First-principles data

According to optB86b-vdW on r2SCAN geometries, Ge diffusion via vacancies in ruthenium aluminide [#221] (initial configuration Ge on Ru site plus V(Ru), ground-state pair has Ge shifted to the Al site) (remark: not checked against measurements; an upper bound; activation energies built on it missed their lab check) has a migration barrier (in all three dimensions) of 2.26 eV and a top of the highest hop in which the guest moves (above the lowest guest-vacancy pair) of 1.62 eV.

At the r2SCAN level, Ge migration by the vacancy mechanism in ZrSi2 [Cmcm] (on Si's site, paired with a vacancy of Si, axes c < a < b) (remark: not checked against measurements; activation energies built on it missed their lab check) shows a migration barrier (within the (010) plane) of 1.36 eV, a upper bound on the migration barrier (in all three dimensions) of 1.89 eV and a top of the highest hop in which the guest moves (above the lowest guest-vacancy pair) of 1.15 eV.

According to RPBE, diffusion of the interstitial H along the coincidence interface of Al-terminated θ-CuAl2(001) with TiN(001) (1:4 heterointerface supercell, azimuthal angle 0°, misfit strain of 0.3% and 0.3% accommodated in TiN) (remark: the same calculation in r2SCAN missed its lab check; an idealized interface) has a migration barrier (along [010]) of 0.99 eV, a migration barrier (along [-100]) of 0.99 eV, a migration barrier in the easiest direction minus the bulk's of 0.87 eV and a migration barrier in the easiest direction minus the bulk's, plus the segregation energy of 0.52 eV.

According to optB86b-vdW on r2SCAN geometries, Sb diffusion via vacancies in hafnium carbide [#225] (occupying the Hf lattice site, associated with a missing Hf atom) (remark: not checked against measurements; a lower path may be missing; activation energies built on it missed their lab check) has a migration barrier (in all three dimensions) of 5.42 eV and a top of the highest hop in which the guest moves (above the lowest guest-vacancy pair) of 2.72 eV.

At the HSE06 level, v_Zn-mediated Cu_Zn diffusion in zinc blende ZnS (path: the lowest for long-range travel, charge -2) (remark: not checked against measurements) shows a migration barrier of 1.34 eV, a migration volume (positive if pressure raises the barrier) of -3.1 Å³, a slope of the migration barrier with tensile biaxial strain in the (001) plane (minimum over orientations) of -10 meV/%, a slope of the migration barrier with tensile biaxial strain in the (001) plane (maximum over orientations) of 56 meV/%, a slope of the migration barrier with tensile strain under uniaxial stress along [110] (minimum over orientations) of -18 meV/% and a slope of the migration barrier with tensile strain under uniaxial stress along [110] (maximum over orientations) of 36 meV/%.

At the r2SCAN level, Mnᵢ diffusion in hafnium [#194] (remark: not checked against measurements; activation energies built on it missed their lab check) shows a migration barrier (along [001]) of 0.15 eV and a migration barrier (in all three dimensions) of 0.44 eV.

According to PBEsol, Siᵢ diffusion in c-boron nitride (path: the lowest for long-range travel, charge 0) (remark: not checked against measurements) has a migration barrier of 5.29 eV, a migration volume (positive if pressure raises the barrier) of 2.5 Å³, a slope of the migration barrier with tensile biaxial strain in the (001) plane (minimum over orientations) of -126 meV/%, a slope of the migration barrier with tensile biaxial strain in the (001) plane (maximum over orientations) of -76 meV/%, a slope of the migration barrier with tensile strain under uniaxial stress along [110] (minimum over orientations) of -457 meV/% and a slope of the migration barrier with tensile strain under uniaxial stress along [110] (maximum over orientations) of 330 meV/%.

According to RPBE on r2SCAN geometries, Ir diffusion via vacancies in hafnium diboride [#191] (occupying the Hf lattice site, associated with a missing Hf atom) (remark: not checked against measurements; activation energies built on it missed their lab check) has a migration barrier (within the (001) plane) of 4.81 eV, a upper bound on the migration barrier (in all three dimensions) of 7.90 eV and a top of the highest hop in which the guest moves (above the lowest guest-vacancy pair) of 2.52 eV.

According to PBEsol on r2SCAN geometries, Fe migration by the interstitial mechanism in W [Pm-3n] (remark: not checked against measurements; activation energies built on it missed their lab check) has a migration barrier (in all three dimensions) of 0.69 eV.

At the PBEsol level, diffusion of the interstitial N along the (112)[1-10] symmetric tilt grain boundary in C11b WSi2 (remark: not checked against measurements) shows a migration barrier (along [1-10]) of 0.95 eV, a migration barrier (along [11-1]) of 1.10 eV, a migration barrier in the easiest direction minus the bulk's of 0.10 eV and a migration barrier in the easiest direction minus the bulk's, plus the segregation energy of -1.22 eV.

At the r2SCAN level, diffusion of the pair of substitutional Zn and a vacancy on Si sites along the (110) twin boundary in MnP-type NiSi (remark: not checked against measurements) shows a migration barrier (along [001]) of 1.71 eV, a migration barrier (along [1-10]) of 1.71 eV, a migration barrier in the easiest direction minus the bulk's of 0.34 eV and a migration barrier in the easiest direction minus the bulk's, plus the segregation energy of -0.57 eV.

According to r2SCAN, Mn migration by the interstitial mechanism in zinc-blende AlAs [F-43m] (path: the lowest for long-range travel, charge +2) (remark: not checked against measurements) has a migration barrier of 0.91 eV, a migration volume (positive if pressure raises the barrier) of 3.8 Å³, a slope of the migration barrier with tensile biaxial strain in the (001) plane of -19 meV/%, a slope of the migration barrier with tensile strain under uniaxial stress along [110] (minimum over orientations) of -18 meV/% and a slope of the migration barrier with tensile strain under uniaxial stress along [110] (maximum over orientations) of -1 meV/%.

At the r2SCAN level, Li diffusion via vacancies in Ru₂Al₃ [#139] (occupying the Al lattice site, associated with a missing Al atom) (remark: not checked against measurements; an upper bound; activation energies built on it missed their lab check) shows a migration barrier (within the (001) plane) of 0.92 eV, a upper bound on the migration barrier (in all three dimensions) of 2.90 eV and a top of the highest hop in which the guest moves (above the lowest guest-vacancy pair) of 0.31 eV.

According to PBEsol on r2SCAN geometries, Snᵢ diffusion in tantalum carbide [#225] (remark: not checked against measurements) has a migration barrier (in all three dimensions) of 4.12 eV, a solution energy at the highest saddle (against bulk Sn) of 16.98 eV, an energy of the true interstitial above the lowest form, where it takes a host atom's site of 2.66 eV and a migration barrier as a true interstitial, never resting on a host atom's site of 1.46 eV.

According to optB86b-vdW on r2SCAN geometries, Mn migration by the interstitial mechanism in Ta2AlC [P63/mmc] (remark: not checked against measurements) has a migration barrier (within the (001) plane) of 0.33 eV, a upper bound on the migration barrier (in all three dimensions) of 5.73 eV and a solution energy at the highest saddle (against bulk Mn) of 2.29 eV.

According to RPBE on r2SCAN geometries, Y diffusion via vacancies in ScAl [#221] (initial configuration Y on Al site plus V(Al), ground-state pair has Y shifted to the Sc site) (remark: not checked against measurements; the whole cell distorts, so it may depend on the cell's size; an upper bound; activation energies built on it missed their lab check) has a migration barrier (in all three dimensions) of 2.82 eV and a top of the highest hop in which the guest moves (above the lowest guest-vacancy pair) of 1.84 eV.